Relaxed structures from a DFT study of La on Mg's site in Mg3CdTe4 (P-43m)

They can include metastable forms and reference structures, such as a clean host or a free molecule. Learned potentials proposed many of the starting structures, and made any amorphous part.

A periodic cell (Cd6LaMg17Te24, charge +1), relaxed in r2SCAN+rVV10 with forces of up to 0.16 eV/Å left:
48
Lattice="6.4584 -6.4584 6.4584 6.4584 -6.4584 -6.4584 6.4584 12.9167 0" pbc="T T T"
Te 8.246 -4.991 -5.009
Te 11.279 -1.635 -4.834
Te 8.108 1.63 -4.83
Te 11.269 4.817 -4.837
Mg 9.788 0.084 -3.259
Mg 9.6 6.368 -3.26
Mg 9.767 -6.516 -3.225
La 6.452 -3.207 -3.212
Mg 12.93 -3.182 -3.231
Mg 6.484 3.213 -3.23
Mg 12.892 3.235 -3.238
Te 8.068 -8.068 -1.684
Te 11.275 -4.785 -1.676
Te 4.85 1.597 -1.678
Te 14.559 -1.629 -1.622
Te 11.314 1.67 -1.599
Te 8.073 4.779 -1.603
Te 8.295 -1.444 -1.451
Te 11.1 7.898 -1.459
Cd 12.98 -6.369 -0.102
Mg 3.311 3.249 -0.078
Mg 16.064 3.194 -0.086
Mg 16.146 -3.237 -0.016
Cd 12.93 -0.005 -0.004
Mg 9.69 3.223 0.019
Cd 6.457 6.453 -0.01
Mg 9.791 -3.241 0.084
Cd 6.438 0.087 0.089
Cd 12.946 6.356 0.086
Mg 9.595 9.683 0.079
Te 11.112 -7.913 1.424
Te 8.064 -4.789 1.607
Te 4.847 -1.673 1.607
Te 14.561 1.629 1.63
Te 11.333 -1.616 1.68
Te 8.11 1.662 1.683
Te 11.269 4.789 1.683
Te 8.049 8.063 1.677
Mg 9.603 -6.402 3.231
Mg 6.458 -3.229 3.236
Mg 9.7 -0.001 3.234
Mg 12.904 3.177 3.228
Mg 9.682 6.453 3.238
Te 4.827 -4.824 4.814
Te 8.104 -1.643 4.811
Te 11.281 1.618 4.835
Te 14.566 4.774 4.783
Cd 12.869 6.36 6.363

A periodic cell (Cd6LaMg17Te24, charge -1), relaxed in r2SCAN+rVV10 with forces of up to 0.18 eV/Å left:
48
Lattice="6.4584 -6.4584 6.4584 6.4584 -6.4584 -6.4584 6.4584 12.9167 0" pbc="T T T"
Te 8.329 -5.075 -5.016
Te 11.249 4.903 -4.858
Mg 9.516 -0.031 -3.423
La 6.637 -3.056 -3.32
Mg 12.812 3.256 -3.253
Mg 9.572 6.456 -3.282
Mg 6.465 3.235 -3.228
Mg 9.848 -6.443 -3.12
Mg 12.831 -3.255 -3.142
Te 11.256 -11.22 -1.668
Te 14.548 -1.566 -1.712
Te 11.196 1.614 -1.729
Te 14.479 4.859 -1.73
Te 4.809 1.66 -1.645
Te 8.066 4.84 -1.631
Te 11.098 8.014 -1.558
Te 11.458 -4.958 -1.507
Te 8.334 -1.419 -1.281
Mg 16.148 -3.133 -0.076
Cd 12.855 0.014 -0.104
Mg 9.686 3.232 -0.057
Mg 16.019 3.255 -0.068
Mg 9.886 -3.342 0.025
Mg 3.186 3.374 -0.04
Cd 12.906 6.441 -0.013
Cd 6.472 6.496 -0.003
Mg 9.596 9.752 0.006
Cd 6.41 0.138 0.11
Cd 14.007 -7.432 0.964
Te 11.004 -7.917 1.446
Te 14.546 -4.614 1.54
Te 8.052 -4.794 1.575
Te 4.806 -1.64 1.601
Te 11.345 -1.604 1.636
Te 14.473 1.636 1.567
Te 4.896 4.843 1.622
Te 11.248 4.839 1.608
Te 8.046 8.163 1.644
Te 8.098 1.757 1.664
Mg 9.711 0.047 3.139
Mg 9.609 -6.385 3.224
Mg 6.463 -3.198 3.173
Mg 12.871 3.223 3.18
Mg 9.674 6.516 3.179
Te 8.113 -1.584 4.634
Te 11.278 1.653 4.812
Te 14.491 4.825 4.761
Cd 12.861 6.456 6.367

A periodic cell (Cd6LaMg17Te24, charge -3), relaxed in r2SCAN+rVV10 with forces of up to 0.13 eV/Å left:
48
Lattice="6.4584 -6.4584 6.4584 6.4584 -6.4584 -6.4584 6.4584 12.9167 0" pbc="T T T"
Te 8.391 -5.22 -5.091
Te 11.316 4.692 -4.883
La 6.499 -3.252 -3.537
Mg 9.547 -0.087 -3.398
Mg 9.866 6.582 -3.409
Mg 12.863 -3.257 -3.189
Mg 12.911 3.224 -3.211
Mg 6.484 3.262 -3.213
Mg 9.84 -6.445 -3.118
Te 14.592 -1.605 -1.723
Te 11.231 1.567 -1.735
Te 8.172 4.923 -1.749
Te 4.779 1.752 -1.634
Te 14.604 4.758 -1.636
Te 11.474 -4.92 -1.543
Te 8.214 -1.522 -1.389
Te 11.177 8.015 -1.387
Mg 16.157 -3.226 -0.072
Cd 12.904 -0.009 -0.1
Mg 9.694 3.246 -0.138
Cd 6.502 6.477 -0.095
Mg 9.834 -3.337 -0.039
Cd 6.375 0.131 0.021
Cd 13.003 6.366 0.031
Mg 9.546 9.824 -0.04
Mg 9.847 -9.799 0.057
Mg 3.069 3.397 0.075
Cd 14.002 -7.465 0.942
Cd 18.298 1.028 0.926
Te 11.015 -7.715 1.434
Te 8.123 -4.825 1.59
Te 14.533 -4.68 1.577
Te 4.823 -1.621 1.58
Te 11.346 -1.643 1.583
Te 14.461 1.626 1.575
Te 8.1 1.753 1.574
Te 11.289 4.733 1.58
Te 4.941 4.857 1.592
Te 8.045 8.123 1.587
Mg 6.476 -3.216 3.09
Mg 9.704 0.026 3.057
Mg 9.69 6.457 3.065
Mg 12.981 3.259 3.257
Mg 9.551 -6.451 3.372
Te 8.114 -1.586 4.564
Te 11.264 8.095 4.564
Te 11.266 1.611 4.741
Te 14.349 4.929 4.91

A periodic cell (Cd6LaMg17Te24, charge -2, atomic moments summing to 0.4 μB), relaxed in r2SCAN+rVV10 with forces of up to 0.13 eV/Å left:
48
Lattice="6.4584 -6.4584 6.4584 6.4584 -6.4584 -6.4584 6.4584 12.9167 0" pbc="T T T"
Te 8.527 -5.166 -5.076
Te 11.226 4.781 -4.845
La 6.599 -3.257 -3.494
Mg 9.553 -0.072 -3.38
Mg 6.481 3.207 -3.252
Mg 9.658 6.447 -3.28
Mg 12.853 -3.276 -3.182
Mg 12.87 3.233 -3.245
Mg 9.917 -6.48 -3.094
Te 14.57 -1.59 -1.731
Te 11.24 1.586 -1.718
Te 4.798 1.674 -1.682
Te 8.07 4.834 -1.655
Te 14.488 4.875 -1.712
Te 11.516 -4.959 -1.501
Te 11.079 8.052 -1.5
Te 8.25 -1.527 -1.365
Mg 16.161 -3.201 -0.126
Cd 12.921 0.012 -0.083
Mg 9.701 3.228 -0.085
Mg 16.1 3.263 -0.069
Mg 9.502 9.86 -0.062
Mg 9.871 -3.357 -0.019
Cd 6.388 0.11 0.038
Mg 3.169 3.395 -0.047
Cd 6.47 6.499 -0.033
Cd 12.896 6.466 -0.002
Cd 12.221 -12.114 0.683
Cd 14.017 -7.476 0.964
Te 10.991 -7.858 1.475
Te 8.11 -4.837 1.578
Te 14.586 -4.674 1.553
Te 4.831 -1.666 1.574
Te 11.368 -1.636 1.59
Te 14.534 1.64 1.576
Te 8.098 1.726 1.601
Te 4.915 4.841 1.608
Te 11.292 4.776 1.593
Te 8.062 8.147 1.605
Mg 6.511 -3.214 3.112
Mg 9.729 0.025 3.073
Mg 9.692 6.472 3.111
Mg 13.006 3.284 3.247
Mg 9.52 -6.495 3.343
Te 8.119 -1.57 4.587
Te 4.755 -4.726 4.657
Te 11.302 1.63 4.735
Te 14.27 5.001 4.952

A periodic cell (Cd6LaMg17Te24, atomic moments summing to 0.4 μB), relaxed in r2SCAN+rVV10 with forces of up to 0.18 eV/Å left:
48
Lattice="6.4584 -6.4584 6.4584 6.4584 -6.4584 -6.4584 6.4584 12.9167 0" pbc="T T T"
Te 8.328 -5.021 -4.987
Te 11.257 -1.656 -4.8
Te 8.171 1.764 -4.802
Te 11.217 4.868 -4.844
La 6.572 -2.882 -3.532
Mg 9.734 0.095 -3.256
Mg 12.862 3.253 -3.307
Mg 12.854 -3.274 -3.158
Mg 6.497 3.267 -3.214
Mg 9.641 6.483 -3.223
Mg 9.858 -6.447 -3.116
Te 14.475 4.874 -1.764
Te 14.543 -1.601 -1.698
Te 4.901 1.583 -1.683
Te 11.273 -11.247 -1.629
Te 11.329 1.678 -1.623
Te 8.091 4.855 -1.602
Te 11.252 8.105 -1.637
Te 11.529 -5.01 -1.464
Te 8.373 -1.479 -1.39
Mg 16.141 -3.176 -0.077
Mg 3.307 3.244 -0.102
Mg 15.923 3.172 -0.143
Cd 6.469 -6.465 -0.022
Mg 9.889 -3.372 0.03
Cd 12.906 -0.039 -0.026
Mg 9.703 3.252 -0.014
Cd 6.435 6.449 0.036
Mg 9.647 9.707 -0.019
Cd 6.486 0.049 0.09
Cd 13.318 -6.915 0.456
Te 10.738 -7.894 1.428
Te 8.018 -4.741 1.58
Te 4.807 -1.63 1.598
Te 14.49 1.606 1.623
Te 11.279 4.857 1.62
Te 8.079 8.114 1.62
Te 11.32 -1.637 1.654
Te 8.108 1.714 1.66
Mg 6.416 -3.191 3.197
Mg 9.707 0.031 3.176
Mg 12.873 3.219 3.198
Mg 9.691 6.496 3.206
Mg 9.496 -6.315 3.294
Te 8.166 -1.681 4.701
Te 11.281 1.625 4.828
Te 14.486 4.808 4.808
Cd 12.866 6.421 6.43

A periodic cell (Cd6LaMg17Te24, charge +1), relaxed in r2SCAN+rVV10 with forces of up to 0.15 eV/Å left:
48
Lattice="6.4584 -6.4584 6.4584 6.4584 -6.4584 -6.4584 6.4584 12.9167 0" pbc="T T T"
Te 8.312 -5.012 -5.037
Te 11.286 -1.627 -4.823
Te 8.123 1.65 -4.831
Te 11.27 4.849 -4.824
La 6.318 -3.353 -3.351
Mg 9.73 0.037 -3.251
Mg 9.777 -6.528 -3.202
Mg 12.847 3.219 -3.227
Mg 9.575 6.363 -3.23
Te 11.277 -4.773 -1.681
Te 4.857 1.608 -1.69
Te 14.486 4.854 -1.693
Te 11.287 -11.274 -1.616
Te 8.155 -1.563 -1.576
Te 14.559 -1.639 -1.632
Te 11.271 1.633 -1.603
Te 8.038 4.768 -1.605
Te 11.062 7.88 -1.411
Cd 12.992 -6.34 -0.101
Mg 16.04 3.224 -0.098
Mg 3.339 3.273 -0.089
Mg 9.731 -3.232 0.029
Mg 16.163 -3.218 -0.014
Cd 6.43 0.043 0.043
Cd 12.932 -0.008 -0.016
Mg 9.673 3.218 0.013
Cd 6.46 6.465 0.009
Cd 12.938 6.352 0.115
Mg 9.58 9.703 0.103
Te 11.087 -7.87 1.398
Te 8.056 -4.784 1.611
Te 4.852 -1.676 1.624
Te 11.294 -1.617 1.63
Te 8.094 1.625 1.648
Te 14.567 1.627 1.623
Te 11.253 4.773 1.692
Te 8.041 8.075 1.702
Mg 9.6 -6.385 3.24
Mg 6.46 -3.23 3.25
Mg 12.916 -3.233 3.188
Mg 9.699 -0.001 3.227
Mg 12.903 3.166 3.225
Mg 6.482 3.257 3.205
Mg 9.688 6.46 3.253
Te 8.103 -1.635 4.819
Te 11.28 1.616 4.838
Te 14.564 4.77 4.774
Cd 12.896 6.366 6.369

A periodic cell (Cd6LaMg17Te24, atomic moments summing to 0.4 μB), relaxed in r2SCAN+rVV10 with forces of up to 0.21 eV/Å left:
48
Lattice="6.4584 -6.4584 6.4584 6.4584 -6.4584 -6.4584 6.4584 12.9167 0" pbc="T T T"
Te 8.239 -5.041 -5.081
Te 8.108 1.616 -4.854
Te 11.282 4.822 -4.851
Te 11.256 -1.626 -4.85
Mg 9.733 -6.494 -3.256
La 6.508 -3.248 -3.169
Mg 12.909 -3.155 -3.235
Mg 9.757 0.069 -3.242
Mg 6.501 3.195 -3.24
Mg 12.899 3.248 -3.239
Mg 9.637 6.382 -3.246
Te 8.087 -8.082 -1.679
Te 11.232 -4.742 -1.716
Te 4.853 1.602 -1.689
Te 14.566 -1.629 -1.628
Te 11.317 1.669 -1.609
Te 8.083 4.775 -1.611
Te 8.297 -1.396 -1.396
Te 11.113 7.854 -1.42
Cd 12.929 -6.361 -0.153
Mg 3.286 3.227 -0.089
Mg 16.118 3.217 -0.074
Mg 16.153 -3.239 -0.008
Cd 12.939 -0.001 -0.011
Mg 9.693 3.218 0.024
Cd 6.456 6.441 -0.015
Mg 9.762 -3.226 0.076
Cd 6.439 0.1 0.1
Cd 12.942 6.339 0.097
Mg 9.633 9.665 0.061
Te 11.189 -7.931 1.411
Te 8.092 -4.82 1.624
Te 4.849 -1.674 1.624
Te 14.589 1.617 1.607
Te 11.352 -1.622 1.67
Te 8.106 1.69 1.709
Te 11.273 4.754 1.708
Te 8.04 8.067 1.663
Mg 9.668 -6.458 3.2
Mg 6.474 -3.242 3.224
Mg 9.704 -0.008 3.215
Mg 12.926 3.137 3.218
Mg 9.679 6.453 3.217
Te 14.604 4.722 4.737
Te 8.112 -1.638 4.786
Te 11.28 1.609 4.831
Te 11.28 8.084 4.784
Cd 12.905 6.336 6.297

A periodic cell (Cd6LaMg17Te24, atomic moments summing to 0.4 μB), relaxed in r2SCAN+rVV10 with forces of up to 0.21 eV/Å left:
48
Lattice="6.4584 -6.4584 6.4584 6.4584 -6.4584 -6.4584 6.4584 12.9167 0" pbc="T T T"
Te 7.953 -4.841 -4.9
Te 11.21 -1.617 -4.846
Te 11.202 4.831 -4.839
Mg 9.61 -6.4 -3.277
Mg 9.763 0.126 -3.252
Mg 12.867 3.283 -3.258
Mg 12.876 -3.123 -3.224
Mg 6.449 3.194 -3.182
Mg 9.585 6.394 -3.229
La 6.302 -2.905 -2.888
Te 11.199 -4.724 -1.716
Te 14.501 4.862 -1.689
Te 14.527 -1.592 -1.617
Te 4.768 1.634 -1.623
Te 11.311 1.714 -1.601
Te 8.044 4.785 -1.587
Te 11.098 7.813 -1.393
Te 8.423 -1.298 -1.281
Cd 12.919 -6.37 -0.219
Mg 16.054 3.229 -0.092
Mg 16.082 -3.233 0.007
Cd 12.916 0.038 0.015
Mg 3.153 3.225 -0.008
Mg 9.668 3.234 0.038
Cd 6.425 6.459 0.009
Mg 9.628 9.705 -0.014
Cd 6.386 0.112 0.106
Cd 12.951 6.334 0.135
Mg 9.774 -3.256 0.153
Te 11.123 -7.879 1.329
Te 14.487 -4.849 1.618
Te 4.757 -1.609 1.634
Te 8.022 8.118 1.638
Te 8.073 -4.828 1.686
Te 11.355 -1.605 1.703
Te 8.061 1.707 1.716
Te 14.547 1.667 1.651
Te 11.239 4.776 1.722
Mg 6.399 -3.207 3.203
Mg 9.685 0.017 3.21
Mg 9.629 6.486 3.206
Mg 9.675 -6.529 3.26
Mg 12.872 3.181 3.275
Te 8.092 -1.641 4.749
Te 14.492 4.798 4.814
Te 11.22 8.119 4.773
Te 11.23 1.621 4.861
Cd 12.81 6.419 6.369

A periodic cell (Cd6LaMg17Te24, atomic moments summing to 0.4 μB), relaxed in r2SCAN+rVV10 with forces of up to 0.20 eV/Å left:
48
Lattice="6.4584 -6.4584 6.4584 6.4584 -6.4584 -6.4584 6.4584 12.9167 0" pbc="T T T"
Te 8.184 -5.003 -5.053
Te 8.093 1.614 -4.851
Te 11.28 4.826 -4.852
Te 11.247 -1.623 -4.844
Mg 9.701 -6.469 -3.256
Mg 12.904 -3.14 -3.224
Mg 9.748 0.075 -3.238
Mg 6.493 3.195 -3.231
Mg 12.888 3.253 -3.235
Mg 9.637 6.378 -3.239
La 6.469 -3.215 -3.129
Te 8.081 -8.082 -1.676
Te 11.218 -4.73 -1.716
Te 4.838 1.613 -1.675
Te 14.566 -1.621 -1.617
Te 11.31 1.674 -1.604
Te 8.079 4.772 -1.606
Te 8.297 -1.377 -1.374
Te 11.106 7.838 -1.396
Cd 12.922 -6.355 -0.171
Mg 3.263 3.229 -0.07
Mg 16.114 3.216 -0.076
Mg 16.147 -3.24 0.002
Cd 12.936 0.007 -0.005
Mg 9.691 3.221 0.035
Cd 6.452 6.439 -0.01
Mg 9.756 -3.22 0.086
Cd 6.429 0.118 0.115
Cd 12.948 6.329 0.113
Mg 9.631 9.665 0.072
Te 11.178 -7.917 1.399
Te 8.084 -4.812 1.634
Te 4.829 -1.651 1.633
Te 14.591 1.618 1.616
Te 11.353 -1.617 1.677
Te 8.099 1.701 1.724
Te 11.275 4.751 1.722
Te 8.03 8.07 1.67
Mg 9.669 -6.452 3.202
Mg 6.46 -3.229 3.224
Mg 9.705 -0.002 3.218
Mg 12.932 3.137 3.231
Mg 9.675 6.458 3.219
Te 14.613 4.725 4.744
Te 8.11 -1.635 4.782
Te 11.279 1.612 4.838
Te 11.276 8.088 4.782
Cd 12.909 6.342 6.294

A periodic cell (Cd12LaMg35Te48, charge +1), relaxed in r2SCAN+rVV10:
96
Lattice="6.4584 12.9167 6.4584 6.4584 6.4584 -12.9167 -6.4584 12.9167 -6.4584" pbc="T T T"
Te 1.636 17.75 -14.562
Mg 3.23 16.161 -12.916
Cd 0.037 19.285 -12.817
Mg 3.322 22.59 -12.84
Te 4.67 11.448 -11.459
Te 1.603 14.589 -11.31
Te 4.827 17.742 -11.287
Te 1.644 21.017 -11.275
Te -1.669 17.706 -11.244
Te 4.865 24.231 -11.249
La 6.441 9.695 -9.659
Mg 3.147 12.984 -9.679
Mg 0.008 16.155 -9.678
Mg 6.459 16.155 -9.691
Mg 3.238 19.367 -9.684
Mg 0.004 22.609 -9.68
Mg 6.458 22.587 -9.689
Mg 3.234 25.839 -9.672
Mg 6.461 29.058 -9.689
Te 1.633 11.272 -8.104
Te -1.604 14.527 -8.127
Te 4.815 14.557 -8.108
Te 1.64 17.743 -8.095
Te 8.091 17.737 -8.093
Te 4.822 21.004 -8.1
Te 1.636 24.202 -8.098
Te 8.057 24.219 -8.123
Te 4.818 27.488 -8.094
Te 4.642 7.911 -7.918
Te 8.268 11.467 -7.92
Cd 0.02 12.925 -6.463
Mg -3.142 16.17 -6.528
Mg 3.225 16.151 -6.461
Mg 9.689 16.157 -6.462
Cd 0.016 19.389 -6.472
Cd 6.445 19.366 -6.468
Mg 3.231 22.602 -6.474
Mg 9.604 22.579 -6.535
Cd 6.44 25.842 -6.466
Mg 3.135 9.701 -6.378
Cd 6.418 13.022 -6.364
Te -4.672 14.398 -4.988
Te -1.598 11.26 -4.858
Te 1.59 8.062 -4.783
Te 4.819 11.276 -4.826
Te 1.642 14.554 -4.826
Te 8.114 14.598 -4.781
Te -1.616 17.747 -4.831
Te 4.817 17.738 -4.832
Te 11.283 17.744 -4.817
Te 1.65 21.005 -4.838
Te 8.086 21.001 -4.831
Te 4.828 24.189 -4.84
Mg -3.127 19.458 -3.251
Mg 0.024 22.61 -3.265
Mg 3.24 25.826 -3.254
Mg 3.227 6.461 -3.213
Mg 0.002 9.703 -3.22
Mg -3.145 12.853 -3.215
Mg 3.22 12.912 -3.228
Mg 0.014 16.149 -3.232
Mg 6.415 16.142 -3.215
Mg 9.588 19.288 -3.249
Mg 3.225 19.368 -3.237
Mg 6.448 22.596 -3.24
Te -1.666 8.126 -1.668
Te 1.666 24.175 -1.668
Te 1.631 4.806 -1.639
Te 4.825 8.098 -1.638
Te 1.636 11.283 -1.631
Te 4.802 14.536 -1.632
Te -1.625 14.555 -1.638
Te 1.638 17.739 -1.637
Te 8.039 17.703 -1.605
Te 4.82 21.004 -1.65
Te -1.582 21.06 -1.616
Cd 0.054 6.561 -0.095
Mg 3.241 9.699 -0.007
Cd 0.01 12.916 0.005
Cd 6.456 12.917 -0.009
Mg 3.219 16.137 -0.003
Mg 9.669 16.131 0.006
Cd 0.028 19.385 0.001
Cd 6.425 19.373 0.006
Mg 3.239 22.592 -0.01
Te 1.65 8.105 1.641
Te 4.83 11.281 1.627
Te 1.636 14.547 1.637
Te 8.086 14.539 1.639
Te 4.808 17.726 1.636
Te 1.645 21.026 1.637
Mg 3.221 12.897 3.214
Mg 6.45 16.137 3.213
Mg 3.223 19.369 3.213
Te 4.809 14.548 4.808
Cd 6.415 12.834 6.361

A periodic cell (Cd12LaMg35Te48, charge -1), relaxed in r2SCAN+rVV10:
96
Lattice="6.4584 12.9167 6.4584 6.4584 6.4584 -12.9167 -6.4584 12.9167 -6.4584" pbc="T T T"
Mg 0.068 16.102 -16.101
Mg 3.373 12.969 -15.999
Te 1.71 17.665 -14.488
Te 5.03 14.338 -14.323
Cd 0.085 12.889 -12.867
Mg 3.375 15.998 -12.941
Mg -3.174 16.114 -12.852
Cd 0.094 19.282 -12.852
Cd 6.508 19.321 -12.865
Mg 3.38 22.557 -12.766
Te 4.614 11.393 -11.364
Te 4.838 17.713 -11.255
Te 1.646 14.586 -11.241
Te -1.573 17.708 -11.236
Te 1.687 20.979 -11.239
Te 8.138 20.962 -11.233
Te 4.936 24.198 -11.188
La 6.667 9.765 -9.749
Mg 6.499 16.152 -9.659
Mg 0.055 22.587 -9.655
Mg 0.035 9.654 -9.626
Mg -3.151 12.9 -9.615
Mg 3.17 12.924 -9.633
Mg 0.009 16.107 -9.616
Mg 3.276 19.336 -9.648
Mg 6.526 22.561 -9.626
Mg 3.295 25.817 -9.635
Te 4.855 14.53 -8.066
Te 1.678 17.713 -8.065
Te 1.695 24.176 -8.063
Te 8.131 24.182 -8.083
Te 1.637 11.265 -8.02
Te -1.615 14.554 -7.995
Te 8.13 17.727 -8.033
Te 4.866 20.977 -8.049
Te 11.322 20.987 -8.032
Te 4.88 27.446 -8.036
Te 4.757 7.939 -7.945
Te 8.32 11.45 -7.738
Mg 9.743 16.094 -6.452
Cd 0.031 6.433 -6.355
Mg -3.178 9.642 -6.386
Mg 3.214 9.663 -6.392
Cd -0.009 12.893 -6.388
Mg 3.254 16.116 -6.428
Mg -3.279 16.241 -6.387
Cd 6.479 19.332 -6.395
Cd 0.075 19.366 -6.428
Mg 3.293 22.595 -6.415
Mg 9.646 22.558 -6.428
Cd 6.446 13.021 -6.295
Te -4.577 14.204 -4.95
Te 1.661 8.082 -4.754
Te -1.517 11.158 -4.753
Te 4.856 11.252 -4.783
Te 1.678 14.519 -4.788
Te -1.509 17.722 -4.786
Te 4.84 17.696 -4.772
Te 11.318 17.676 -4.78
Te 8.108 20.944 -4.755
Te 1.711 20.986 -4.791
Te 4.887 24.183 -4.778
Te 8.156 14.597 -4.71
Mg 0.045 3.204 -3.196
Mg 3.309 6.464 -3.222
Mg 3.252 12.882 -3.193
Mg 0.069 16.119 -3.185
Mg 3.262 19.338 -3.17
Mg 9.679 19.273 -3.181
Mg 0.033 22.541 -3.212
Mg -0.018 9.525 -3.05
Mg -3.074 12.752 -3.14
Mg 6.464 16.136 -3.137
Te 1.705 4.823 -1.751
Te 4.891 8.091 -1.596
Te 1.663 11.262 -1.621
Te -1.581 14.525 -1.589
Te 4.844 14.504 -1.58
Te 1.674 17.709 -1.571
Te -1.613 20.951 -1.647
Te 4.865 20.964 -1.58
Te 1.708 24.101 -1.639
Te 8.1 17.692 -1.538
Cd 0.006 25.683 -0.053
Mg 3.305 9.734 0.018
Cd 6.54 12.908 0.041
Cd 0.042 19.396 0.028
Mg 3.267 16.117 0.062
Cd 1.162 5.438 1.047
Te 1.709 8.246 1.651
Te 4.907 11.29 1.676
Te 8.16 14.511 1.691
Te 4.836 17.708 1.698
Te 1.703 20.963 1.703
Mg 3.18 6.414 3.146
Mg 3.285 12.883 3.283

A periodic cell (Cd6LaMg17Te24, charge +1), relaxed in HSE06:
48
Lattice="6.4584 -6.4584 6.4584 6.4584 -6.4584 -6.4584 6.4584 12.9167 0" pbc="T T T"
Te 8.236 -4.98 -5.001
Te 11.276 -1.635 -4.834
Te 8.109 1.627 -4.832
Te 11.27 4.82 -4.837
Mg 9.785 0.081 -3.256
Mg 9.602 6.371 -3.257
Mg 9.764 -6.512 -3.227
La 6.451 -3.212 -3.214
Mg 12.929 -3.181 -3.231
Mg 6.486 3.211 -3.231
Mg 12.892 3.237 -3.237
Te 8.068 -8.066 -1.683
Te 11.275 -4.784 -1.675
Te 4.851 1.596 -1.677
Te 14.558 -1.628 -1.622
Te 11.314 1.669 -1.6
Te 8.073 4.779 -1.604
Te 8.282 -1.459 -1.465
Te 11.11 7.91 -1.471
Cd 12.976 -6.372 -0.101
Mg 3.309 3.248 -0.078
Mg 16.066 3.197 -0.085
Mg 16.147 -3.236 -0.016
Cd 12.93 -0.004 -0.003
Mg 9.691 3.224 0.021
Cd 6.457 6.451 -0.008
Mg 9.787 -3.239 0.081
Cd 6.44 0.084 0.086
Cd 12.943 6.36 0.084
Mg 9.598 9.683 0.077
Te 11.124 -7.926 1.436
Te 8.065 -4.792 1.607
Te 4.847 -1.67 1.609
Te 14.563 1.629 1.628
Te 11.334 -1.618 1.678
Te 8.107 1.661 1.684
Te 11.272 4.79 1.683
Te 8.049 8.066 1.675
Mg 9.608 -6.404 3.229
Mg 6.457 -3.23 3.235
Mg 9.7 -0.003 3.236
Mg 12.907 3.176 3.229
Mg 9.682 6.454 3.239
Te 4.826 -4.824 4.815
Te 8.101 -1.645 4.812
Te 11.282 1.618 4.837
Te 14.567 4.776 4.784
Cd 12.87 6.363 6.364

A periodic cell (Cd6LaMg17Te24, net moment 1 μB), relaxed in HSE06:
48
Lattice="6.4584 -6.4584 6.4584 6.4584 -6.4584 -6.4584 6.4584 12.9167 0" pbc="T T T"
Te 8.307 -5.003 -4.98
Te 11.266 -1.654 -4.807
Te 8.174 1.76 -4.805
Te 11.221 4.872 -4.843
La 6.58 -2.899 -3.517
Mg 9.732 0.087 -3.259
Mg 12.864 3.258 -3.302
Mg 12.854 -3.271 -3.159
Mg 6.497 3.26 -3.215
Mg 9.639 6.483 -3.22
Mg 9.85 -6.442 -3.124
Te 14.477 4.88 -1.757
Te 14.542 -1.603 -1.694
Te 4.895 1.582 -1.681
Te 11.25 8.118 -1.651
Te 11.27 -11.246 -1.631
Te 11.324 1.677 -1.628
Te 8.089 4.849 -1.6
Te 11.514 -5.001 -1.472
Te 8.353 -1.49 -1.41
Mg 16.145 -3.175 -0.075
Mg 3.305 3.243 -0.098
Mg 15.93 3.177 -0.137
Cd 6.457 -6.454 -0.028
Mg 9.879 -3.365 0.025
Cd 12.904 -0.035 -0.027
Mg 9.703 3.251 -0.011
Cd 6.437 6.451 0.031
Mg 9.648 9.703 -0.016
Cd 6.486 0.048 0.088
Cd 13.322 -6.91 0.452
Te 10.775 -7.919 1.447
Te 8.021 -4.748 1.579
Te 4.809 -1.63 1.6
Te 14.493 1.609 1.623
Te 11.282 4.857 1.622
Te 8.075 8.115 1.625
Te 11.322 -1.639 1.653
Te 8.105 1.712 1.662
Mg 6.419 -3.194 3.199
Mg 9.708 0.03 3.18
Mg 12.878 3.221 3.2
Mg 9.689 6.495 3.206
Mg 9.504 -6.327 3.286
Te 8.165 -1.682 4.707
Te 11.284 1.629 4.826
Te 14.492 4.809 4.81
Cd 12.865 6.425 6.427

A periodic cell (Cd6LaMg17Te24, charge -1), relaxed in HSE06:
48
Lattice="6.4584 -6.4584 6.4584 6.4584 -6.4584 -6.4584 6.4584 12.9167 0" pbc="T T T"
Te 8.313 -5.064 -5.01
Te 11.25 4.905 -4.857
Mg 9.525 -0.031 -3.41
La 6.649 -3.059 -3.329
Mg 12.816 3.259 -3.252
Mg 9.581 6.462 -3.275
Mg 6.462 3.235 -3.226
Mg 9.841 -6.444 -3.128
Mg 12.829 -3.247 -3.147
Te 11.256 -11.222 -1.666
Te 14.545 -1.569 -1.707
Te 11.202 1.617 -1.726
Te 14.482 4.861 -1.723
Te 4.807 1.659 -1.644
Te 8.066 4.84 -1.632
Te 11.122 8.035 -1.581
Te 11.435 -4.938 -1.525
Te 8.314 -1.431 -1.3
Mg 16.151 -3.134 -0.075
Cd 12.856 0.014 -0.101
Mg 9.686 3.234 -0.055
Mg 16.021 3.251 -0.064
Mg 9.875 -3.332 0.024
Mg 3.183 3.366 -0.034
Cd 12.901 6.449 -0.017
Cd 6.467 6.494 -0.006
Mg 9.606 9.743 0.002
Cd 6.41 0.137 0.104
Cd 13.988 -7.413 0.951
Te 11.006 -7.948 1.475
Te 8.053 -4.797 1.575
Te 14.561 -4.614 1.554
Te 4.81 -1.639 1.603
Te 11.345 -1.604 1.636
Te 14.476 1.63 1.569
Te 4.887 4.846 1.618
Te 11.252 4.837 1.611
Te 8.046 8.16 1.641
Te 8.093 1.757 1.664
Mg 9.709 0.048 3.143
Mg 9.61 -6.39 3.225
Mg 6.463 -3.201 3.176
Mg 12.879 3.222 3.179
Mg 9.674 6.515 3.181
Te 8.12 -1.594 4.639
Te 11.279 1.657 4.808
Te 14.497 4.82 4.764
Cd 12.864 6.452 6.366
